* low-density a-InGaZnO<sub>4</sub> model with ρ = 4.75 g·cm⁻³, Zn atom (bonded to 4 O at 1.92 to 2.07 Å), no defects, quench #8: r2SCAN with semicore states (remark: such values missed their lab check; a learned potential made the glass) quadrupole coupling C_Q of ⁶⁷Zn 24.5 MHz
* non-crystalline In-Zn oxide of metal composition In:Zn = 2:1, Zn atom (neighbours O at 1.81, 1.86 and 1.98 Å; nearest metal Zn at 2.86 Å; 2.28 Å from the defect) at an O vacancy (charge +2; the missing O was bonded to 1 In and 3 Zn; nearest metals Zn at 2.0 Å, Zn at 2.0 Å, Zn at 2.3 Å, In at 2.7 Å and In at 3.3 Å): HSE06 on r2SCAN geometries (remark: such values missed their lab check; a learned potential made the glass) quadrupole coupling C_Q of ⁶⁷Zn 52.2 MHz, field-gradient asymmetry η 0.84
* amorphous In-Zn oxide (In:Zn = 1:3), Zn atom (bonded to 4 O; 3.82 Å from the defect) at interstitial H (charge +1; as a hydroxyl; nearest metals Zn at 2.4 Å, Zn at 2.4 Å, Zn at 2.4 Å, In at 2.5 Å and In at 2.7 Å): HSE06 on r2SCAN geometries (remark: such values missed their lab check; a learned potential made the glass; the sign means little, as η is near 1) quadrupole coupling C_Q of ⁶⁷Zn 16.3 MHz
* amorphous mixed oxide of indium, gallium and zinc in the atomic proportions 4:2:3, Zn atom (bonded to 4 O; 2.71 Å from the defect) at an O vacancy holding one H (charge +1; as H on metal; the missing O was bonded to 2 In and 2 Ga; nearest metals Ga at 1.8 Å, Ga at 2.1 Å, In at 2.5 Å, In at 2.5 Å and Zn at 3.2 Å): HSE06 on r2SCAN geometries (remark: such values missed their lab check; a learned potential made the glass; the sign means little, as η is near 1) quadrupole coupling C_Q of ⁶⁷Zn -22.2 MHz
* amorphous In-Zn oxide (In:Zn = 1:2), Zn atom (bonded to 4 O; 3.14 Å from the defect) at interstitial H (charge -1; as a hydroxyl; nearest metals Zn at 2.5 Å, Zn at 2.5 Å, Zn at 2.7 Å, In at 2.9 Å and Zn at 3.1 Å): r²SCAN (remark: such values missed their lab check; a learned potential made the glass; it may ionize in a larger cell; metals trap two of the electrons, and in HSE06 such forms are almost never as stable as charge +1; includes a lasting rearrangement of the glass) quadrupole coupling C_Q of ⁶⁷Zn 38.7 MHz, field-gradient asymmetry η 0.25
* amorphous In-Ga-Zn oxide (In:Ga:Zn = 3:1:2), Zn atom (bonded to 4 O at 1.91 to 2.07 Å), defect-free, quenched sample 2: LAK on r2SCAN geometries (remark: such values missed their lab check; a learned potential made the glass) quadrupole coupling C_Q of ⁶⁷Zn -27.0 MHz
* amorphous mixed oxide of indium, gallium and zinc in the atomic proportions 2:1:1, Zn atom (bonded to 4 O; 3.81 Å from the defect) at interstitial H (charge -1; as H on metal; nearest metals Zn at 1.6 Å, In at 2.1 Å, Ga at 2.7 Å, Zn at 2.8 Å and In at 3.2 Å): r²SCAN (remark: such values missed their lab check; a learned potential made the glass; usually not the lowest form at this charge) quadrupole coupling C_Q of ⁶⁷Zn -38.2 MHz, field-gradient asymmetry η 0.13
* amorphous mixed oxide of indium, gallium and zinc in the atomic proportions 1:1:4, Zn atom (bonded to 5 O at 1.98 to 2.25 Å), no defects, quench #1: HSE06 on r2SCAN geometries (remark: such values missed their lab check; a learned potential made the glass) quadrupole coupling C_Q of ⁶⁷Zn -13.3 MHz
* amorphous mixed oxide of indium, gallium and zinc in the atomic proportions 1:1:2, Zn atom (bonded to 5 O at 1.94 to 2.43 Å), no defects, quench #3: HSE06 on r2SCAN geometries (remark: such values missed their lab check; a learned potential made the glass) quadrupole coupling C_Q of ⁶⁷Zn -27.1 MHz
* amorphous In-Ga-Zn oxide (In:Ga:Zn = 1:3:6), Zn atom (bonded to 4 O; 2.40 Å from the defect) at an O vacancy (charge +2; the missing O was bonded to 1 Ga and 3 Zn; nearest metals Ga at 2.1 Å, Zn at 2.4 Å, Zn at 2.4 Å, Zn at 2.6 Å and Zn at 2.9 Å): HSE06 on r2SCAN geometries (remark: such values missed their lab check; a learned potential made the glass; includes a lasting rearrangement of the glass) quadrupole coupling C_Q of ⁶⁷Zn 25.1 MHz
* amorphous mixed oxide of indium, gallium and zinc in the atomic proportions 3:1:1, Zn atom (bonded to 4 O; 3.85 Å from the defect) at interstitial H (charge -1; as H on metal; nearest metals In at 1.9 Å, In at 2.1 Å, In at 2.9 Å, In at 3.2 Å and In at 3.7 Å): LAK on r2SCAN geometries (remark: such values missed their lab check; a learned potential made the glass; usually not the lowest form at this charge; includes a lasting rearrangement of the glass; the sign means little, as η is near 1) quadrupole coupling C_Q of ⁶⁷Zn 8.4 MHz
* non-crystalline In-Zn oxide of metal composition In:Zn = 1:5, Zn atom (bonded to 4 O at 1.99 to 2.09 Å), no defects, quench #1: LAK on r2SCAN geometries (remark: such values missed their lab check; a learned potential made the glass) quadrupole coupling C_Q of ⁶⁷Zn 29.1 MHz
* amorphous mixed oxide of indium, gallium and zinc in the atomic proportions 2:2:1, Zn atom (bonded to 4 O; 3.45 Å from the defect) at interstitial H (charge -1; as a hydroxyl; nearest metals Ga at 2.4 Å, In at 2.6 Å, In at 2.7 Å, In at 3.2 Å and In at 3.2 Å): LAK on r2SCAN geometries (remark: such values missed their lab check; a learned potential made the glass; metals trap two of the electrons, and in HSE06 such forms are almost never as stable as charge +1; includes a lasting rearrangement of the glass) quadrupole coupling C_Q of ⁶⁷Zn -15.0 MHz
* amorphous Ga-Zn oxide (Ga:Zn = 1:5), Zn atom (bonded to 4 O; 3.95 Å from the defect) at an O vacancy (charge 0; the missing O was bonded to 4 Zn; nearest metals Zn at 1.5 Å, Zn at 1.7 Å, Zn at 2.0 Å, Zn at 2.1 Å and Zn at 2.8 Å): r²SCAN (remark: such values missed their lab check; a learned potential made the glass) quadrupole coupling C_Q of ⁶⁷Zn -14.9 MHz, field-gradient asymmetry η 0.80
* amorphous In-Ga-Zn oxide (In:Ga:Zn = 5:1:6), Zn atom (bonded to 4 O; to 5 O without the defect; 3.64 Å from the defect) at interstitial H (charge -1; as H on metal; nearest metals Zn at 1.6 Å, Zn at 1.7 Å, In at 2.7 Å, In at 3.4 Å and Ga at 3.6 Å): LAK on r2SCAN geometries (remark: such values missed their lab check; a learned potential made the glass; usually not the lowest form at this charge; includes a lasting rearrangement of the glass) quadrupole coupling C_Q of ⁶⁷Zn -25.3 MHz
* amorphous In-Zn oxide (In:Zn = 1:1), Zn atom (bonded to 5 O; 2.83 Å from the defect) at interstitial H (charge -1; as H on metal; nearest metals Zn at 1.7 Å, In at 1.8 Å, Zn at 2.7 Å, Zn at 2.8 Å and Zn at 2.8 Å): r²SCAN (remark: such values missed their lab check; a learned potential made the glass; usually not the lowest form at this charge) quadrupole coupling C_Q of ⁶⁷Zn 10.4 MHz, field-gradient asymmetry η 0.72